BEEF-vdW run on Bi₃AsS₆ (space group Cmc2₁, #36), Sb substitutional on S (next to 1 As and 3 Bi), 1 in every 24 substituted (remark: doubtful: it includes the strain energy of another functional's geometry) finished: substitutional energy = 1.62 eV
DFT (r2SCAN) run on Ru₂CoNiAl₄(100) surface (space group I4/mmm, #139), 10.4 Å thick layer finished: surface energy σ = 2.26 J/m^2
DFT (r2SCAN) run on HfZr₂Co₃ (space group P-3m1, #164) (remark: doubtful: two programs disagree under PBEsol) finished: density of states N(E) averaged over approximately E_F ± 0.4 eV = 0.527 states/eV per atom, largest local spin magnetic moment μ_spin = 1.468 μB
DFT (PBEsol) run on LaAu2ZnAl2 (space group P-3m1), (11-20) surface, 4.4 Å film finished: density of states N(E) averaged over approximately E_F ± 0.2 eV = 0.643 states/eV per atom
DFT (r2SCAN) run on Pt₂AuAg₃ (space group P-3m1, #164) finished: unit-cell parameter a = 5.658 Å, c-axis lattice parameter = 7.096 Å
r2SCAN-L run on Be₁₂Au (space group I4/mmm, #139), Cd substitutional on Au, 1 in every 4 substituted (remark: doubtful: it includes the strain energy of another functional's geometry) finished: substitutional energy = 1.11 eV
hybrid DFT (HSE06) run on SrMnZrN3, (110) film, about 9 Å thick (on the ordered crystal's own axes), with Ba for the outermost Sr (remark: doubtful) finished: electron affinity = 1.91 eV
DFT (PBEsol) run on AgLiMnAsTe₄ (space group I-4, #82) finished: atomic volume = 29.7 A^3/atom
DFT (r2SCAN) run on CaPtPdIn (space group F-43m, #216) finished: unit-cell parameter a = 6.715 Å
rev-vdW-DF2 run on ZrSe₂ (zirconium diselenide) (space group P6₃mc, #186), nanosheet, 2 layers thick finished: direction-averaged hole mass m_h (harmonic mean) = 0.176 m_e
DFT (r2SCAN) run on Zn4Sn3SiP8 (space group C2) finished: calculated bandgap = 1.46 eV
DFT (LDA) run on TaCrN (space group P31m, #157) finished: density of states N(E) averaged over approximately E_F ± 0.2 eV = 0.670 states/eV per atom
DFT (r2SCAN) run on Cr₂TaNbC₄(11-20) surface (space group R-3m, #166), 4.6 Å thick layer finished: density of states N(E) averaged over approximately E_F ± 0.2 eV = 0.484 states/eV per atom, spin polarization P close to the Fermi level = 27.29 %, largest local spin magnetic moment μ_spin = 1.794 μB
optPBE-vdW run on MnAgZn(110) surface (space group P4/nmm, #129), 5.9 Å thick layer finished: density of states N(E) averaged over approximately E_F ± 0.2 eV = 0.596 states/eV per atom
DFT (PBEsol) run on ordered Tl₈Al₀.₅Ga₀.₅ (space group C2/m, #12) finished: density of states N(E) averaged over approximately E_F ± 0.4 eV = 0.443 states/eV per atom, E_mix (ref. Tl₈Al and Tl₈Ga, both I4/mmm) = -0.089 meV/atom
hybrid DFT (HSE06) run on Ti₄NbGe₃(101) surface (space group I4/mcm, #140), 9.0 Å thick layer (remark: doubtful: it includes the strain energy of another functional's geometry) finished: surface energy σ = 1.91 J/m^2
BEEF-vdW run on LaCuIn (space group P-62m), (10-10) surface, 12.9 Å film finished: density of states N(E) averaged over approximately E_F ± 0.2 eV = 0.828 states/eV per atom
MACE-MPA-0 (machine-learned potential) run on Co4ZnAl5 (space group P4/mmm) finished: lowest zone-center optical phonon frequency (negative if imaginary) = 67.59 cm-1
hybrid DFT (HSE06) run on Ga2S2Te (space group I41md) finished: calculated widest band gap in the vicinity of the Fermi level = 3.045 eV, calculated gap between the highest occupied and lowest unoccupied levels = 3.045 eV
DFT (PBEsol) run on GaAl₄PAs₄(100) surface (space group Imm2, #44), 8.0 Å thick layer finished: electron affinity = 4.25 eV
hybrid DFT (HSE06) run on VMoPd (space group P4/nmm, #129) finished: calculated bandgap = 0.00 eV
HISS run on A-type yttrium oxide(10-11) surface (space group P-3m1, #164), 5.5 Å thick layer finished: calculated bandgap = 2.81 eV [lab value: bulk Y2O3 (Ia-3): band gap = 5.6 eV (approximate value)]
DFT (r2SCAN) run on Pt2CuIn (space group P4/mmm) finished: elastic constant C33 = 251.9 GPa, elastic constant C44 = 80.77 GPa, Poisson's ratio (Voigt–Reuss–Hill average) = 0.340, longitudinal wave velocity of the polycrystalline aggregate = 4.301 km/s, speed of sound (shear waves, polycrystal) = 2.118 km/s, Debye temperature from elastic constants = 284.2 K
DFT (PBEsol) run on Y6GaAs2, (10-10) film, about 14 Å thick (on the ordered crystal's own axes) finished: unit-cell parameter a = 4.144 Å, b = 7.826 Å, average distance from each atom to its closest neighbor = 2.907 Å, geometric thickness (center to center of the outermost atoms) = 11.83 Å